NiMn(AsO4)F (No. 15)
functional: r2SCAN+U
D_calc: 4.49 g/cm^3

PdBr2 (No. 166)
functional: DFT (r2SCAN)
D_calc: 5.54 g/cm^3
energy relative to competing phases: 67 meV atom⁻¹
E_coh: 2.62 eV atom⁻¹
experiment: PdBr2 (P21/c): cohesive energy = 2.47 eV per atom (heats of formation); PdBr2 (monoclinic, P21/c): density = 5.173 g/cm³ (289 K)

orthorhombic NdBO3
functional: DFT-PBE
shear modulus G: 52 GPa
Young's modulus: 134 GPa

Ba3Fe2F10 (I4/mmm)
functional: DFT (r2SCAN)
maximum atomic magnetic moment μ_max: 3.52 μ_B
μ_0M_s: 0.00 T
ferromagnetic stabilization energy relative to the lowest competing magnetic order: 0.0 meV per magnetic atom

Na2CdS2 (No. 62)
functional: r2SCAN+rVV10
ΔHf: -1.06 eV atom⁻¹

SrFeBe2H8 (No. 164)
functional: hybrid DFT (HSE06)
calculated band gap: 3.70 eV

ThVO4F (No. 62)
functional: DFT (r2SCAN)
calculated band gap: 3.91 eV

K2CoMnF6 (No. 225)
functional: hybrid DFT (HSE06)
calculated Eg^dir: 4.84 eV

TiFeAs (P4/nmm)
functional: r2SCAN+rVV10
D_calc: 6.97 g/cm^3
energy relative to competing phases: 18 meV atom⁻¹
E_coh: 5.00 eV atom⁻¹
total DOS at the Fermi energy: 0.26 per eV per atom

GeHCl3 (P21/c)
functional: r2SCAN+D4
magnetization M: 0.00 μB per atom

Na4NbS2F3 (No. 156)
functional: HSE06+D3
magnetization M: 0.00 μB per atom

K3CrO4 (No. 62)
functional: r2SCAN+U
ΔHf: -2.00 eV atom⁻¹

CoI2 (No. 122)
functional: r2SCAN+rVV10
cell volume per atom: 35.0 A^3/atom

MgPtTe2Br2 (No. 156)
functional: HSE06 with spin-orbit coupling
HSE06 band gap including spin-orbit coupling: 0.53 eV
HSE06 spin splitting at the valence band maximum: 0.000 meV
αR (VBM, HSE06): 0.00 eV Å
spin splitting at the bottom of the conduction band with the HSE06 hybrid functional: 3 meV
valley splitting Δv of the valence band edge at the HSE06 level: 0.000 meV
HSE06 lowest direct band gap minus fundamental band gap, both including spin–orbit coupling: 0.87 eV

KZnH3 (No. 221)
functional: DFT (r2SCAN)
cell volume per atom: 11.1 A^3/atom

kieserite-type CoSO4·H2O
functional: r2SCAN+U
D_calc: 3.24 g/cm^3
energy relative to competing phases: -31 meV atom⁻¹
experiment: density = 3.08 g/cm³ (monoclinic, 298 K)

Fe8NiRh (No. 1)
functional: DFT (r2SCAN)
magnetization M: 2.41 μB per atom

CdF2 (No. 136)
functional: DFT (r2SCAN)
magnetization M: 0.00 μB per atom

Hf3Se2S4 (No. 12)
functional: mBJ
calculated Eg^dir − Eg (mBJ): 0.49 eV

VNi3Be4 (No. 123)
functional: DFT (r2SCAN)
ΔHf: -0.29 eV atom⁻¹

SrCd2As2 (P-3m1)
functional: DFT (r2SCAN)
D_calc: 5.93 g/cm^3
energy relative to competing phases: -92 meV atom⁻¹
E_coh: 2.72 eV atom⁻¹

LiMgVO4 (No. 82)
functional: DFT (r2SCAN)
D_calc: 2.67 g/cm^3
energy relative to competing phases: 100 meV atom⁻¹
E_coh: 5.40 eV atom⁻¹

YNi5 (No. 191)
functional: DFT-PBE
magnetization M: 0.26 μB per atom

PbSnF6 (No. 148)
functional: hybrid DFT (HSE06)
cell volume per atom: 14.1 A^3/atom